First-principles data

Ca3Y3AgS8 [R-3m]; r2SCAN; B0 66 GPa
Zr4SnC2Se [P-6m2]; r2SCAN; B0 144 GPa
TaCoNiRu [Pmmm]; r2SCAN; B0 238 GPa
CoSbS3 [Pnma]; r2SCAN; B0 50 GPa
Y6P5F [C2/m]; r2SCAN; B0 83 GPa
SrCd2As2 [P-3m1]; r2SCAN+rVV10; B0 55 GPa
NaAsS2 [P21/c]; r2SCAN; B0 19 GPa
Zr6TiBi2 [P-62m]; r2SCAN; B0 97 GPa